Calculated properties

crystal & symmetry & functional & remark & highest optical phonon frequency at Γ [cm^-1] \\
\hline
AlRu6Ti5 & Immm & PET-OMat-S (machine-learned potential) & without LO-TO splitting & 327 \\